HSE06 hybrid DFT gives ordered Ba₀.₅Sr₀.₅TiO₃ (R3m, rhombohedral) (remark: doubtful: it includes the strain energy of another functional's geometry) a mixing enthalpy with respect to R3m BaTiO₃ and R3m SrTiO₃ of 10.63 meV per atom.